According to transition-state theory on RPBE with r2SCAN+rVV10's prefactor, a single indium adatom at the B-type step edge, with its triangular microfacet, on zinc (0001) (remark: the same calculation in r2SCAN+rVV10 missed its lab check on barriers; the prefactor is assumed, and may be tenfold off; only a scale, as the barrier is under 3 kT) has a rate per path of descending the step by exchange (400 °C) of 4.6e+10 s⁻¹.
At the transition-state theory on PBEsol with r2SCAN+rVV10's prefactor level, a single indium adatom at the B-type step edge, with its triangular microfacet, on silver (111) (remark: the same calculation in r2SCAN+rVV10 missed its lab check on barriers; the prefactor is assumed, and may be tenfold off; only a scale, as the barrier is under 3 kT) shows a rate per path of descending the step by exchange (250 °C) of 8.5e+10 s⁻¹ and a rate per path of descending the step by exchange (400 °C) of 1.4e+11 s⁻¹.
According to transition-state theory on RPBE with r2SCAN+rVV10's prefactor, the isolated Sb adatom on Au(111) at an A step (square microfacet) (remark: the same calculation in r2SCAN+rVV10 missed its lab check on barriers; the prefactor is assumed, and may be tenfold off; only a scale, as the barrier is under 3 kT) has a rate per path of descending the step by exchange (250 °C) of 2.1e+11 s⁻¹ and a rate per path of descending the step by exchange (400 °C) of 3.6e+11 s⁻¹.
According to transition-state theory on r2SCAN+rVV10 with PBEsol's prefactor, a single Sb adatom at a B step (with a triangular microfacet) of Ti(0001) (remark: this method missed its lab check on barriers; the prefactor is assumed, and may be tenfold off) has a rate per path of descending the step by exchange (25 °C) of 2.5e+09 s⁻¹, a rate per path of descending the step by exchange (100 °C) of 9.6e+09 s⁻¹ and a rate per path of descending the step by exchange (250 °C) of 4.4e+10 s⁻¹.
According to transition-state theory on RPBE with PBEsol's prefactor, a single bismuth adatom at the B-type step edge, with its triangular microfacet, on ruthenium (0001) (remark: the same calculation in r2SCAN+rVV10 missed its lab check on barriers; the prefactor is assumed, and may be tenfold off) has a rate per path of descending the step by exchange (25 °C) of 2.1e-06 s⁻¹, a rate per path of descending the step by exchange (100 °C) of 0.0077 s⁻¹, a rate per path of descending the step by exchange (250 °C) of 89 s⁻¹ and a rate per path of descending the step by exchange (400 °C) of 16000 s⁻¹.
According to transition-state theory on PBEsol with r2SCAN+rVV10's prefactor, a single Rh adatom at an A step (with a square microfacet) of Re(0001) (remark: the same calculation in r2SCAN+rVV10 missed its lab check on barriers; the prefactor is assumed, and may be tenfold off) has a rate per path of descending the step by exchange (25 °C) of 0.23 s⁻¹, a rate per path of descending the step by exchange (100 °C) of 100 s⁻¹, a rate per path of descending the step by exchange (250 °C) of 100000 s⁻¹ and a rate per path of descending the step by exchange (400 °C) of 4.9e+06 s⁻¹.
According to transition-state theory on PBEsol with r2SCAN+rVV10's prefactor, a single zirconium adatom at the B-type step edge, with its triangular microfacet, on aluminum (111) (remark: the same calculation in r2SCAN+rVV10 missed its lab check on barriers; the search for paths was incomplete; a lower site may have been missed; the adatom is metastable, as it's lower once it enters or rearranges the surface; a saddle lies slightly off the traced path; the prefactor is assumed, and may be tenfold off; only a scale, as the barrier is under 3 kT) has a rate per path of descending the step by exchange (25 °C) of 1.9e+12 s⁻¹, a rate per path of descending the step by exchange (100 °C) of 1.9e+12 s⁻¹, a rate per path of descending the step by exchange (250 °C) of 1.9e+12 s⁻¹ and a rate per path of descending the step by exchange (400 °C) of 1.9e+12 s⁻¹.
At the transition-state theory on RPBE level, a single Al adatom at a close-packed step of fcc Co(100) (remark: the same calculation in r2SCAN+rVV10 missed its lab check on barriers; the prefactor is assumed, and may be tenfold off) shows a rate per path of descending the step by exchange (25 °C) of 100 s⁻¹, a rate per path of descending the step by exchange (100 °C) of 14000 s⁻¹, a rate per path of descending the step by exchange (250 °C) of 4.1e+06 s⁻¹ and a rate per path of descending the step by exchange (400 °C) of 9.4e+07 s⁻¹.
According to transition-state theory on PBEsol with r2SCAN+rVV10's prefactor, a single molybdenum adatom at the B-type step edge, with its triangular microfacet, on osmium (0001) (remark: the same calculation in r2SCAN+rVV10 missed its lab check on barriers; the prefactor is assumed, and may be tenfold off) has a rate per path of descending the step by exchange (25 °C) of 8e-07 s⁻¹, a rate per path of descending the step by exchange (100 °C) of 0.0044 s⁻¹, a rate per path of descending the step by exchange (250 °C) of 80 s⁻¹ and a rate per path of descending the step by exchange (400 °C) of 18000 s⁻¹.
At the transition-state theory on PBEsol level, Ti adatom at a close-packed Rh(100) step (remark: the same calculation in r2SCAN+rVV10 missed its lab check on barriers; the prefactor is assumed, and may be tenfold off) shows a rate per path of descending the step by exchange (25 °C) of 0.019 s⁻¹, a rate per path of descending the step by exchange (100 °C) of 13 s⁻¹, a rate per path of descending the step by exchange (250 °C) of 23000 s⁻¹ and a rate per path of descending the step by exchange (400 °C) of 1.4e+06 s⁻¹.
At the transition-state theory on r2SCAN+rVV10 with PBEsol's prefactor level, a single iron adatom at the B-type step edge, with its triangular microfacet, on palladium (111) (remark: this method missed its lab check on barriers; the adatom is metastable, as it's lower once it enters or rearranges the surface; the slab's magnetism may be an artefact; the prefactor is assumed, and may be tenfold off; only a scale, as the barrier is under 3 kT) shows a rate per path of descending the step by exchange (100 °C) of 2.8e+11 s⁻¹, a rate per path of descending the step by exchange (250 °C) of 5.6e+11 s⁻¹ and a rate per path of descending the step by exchange (400 °C) of 8.2e+11 s⁻¹.
According to transition-state theory on RPBE with PBEsol's prefactor, a single Pt adatom at an A step (with a square microfacet) of Hf(0001) (remark: the same calculation in r2SCAN+rVV10 missed its lab check on barriers; the slab's magnetism may be an artefact; the prefactor is assumed, and may be tenfold off) has a rate per path of descending the step by exchange (25 °C) of 1.8e-05 s⁻¹, a rate per path of descending the step by exchange (100 °C) of 0.050 s⁻¹, a rate per path of descending the step by exchange (250 °C) of 400 s⁻¹ and a rate per path of descending the step by exchange (400 °C) of 59000 s⁻¹.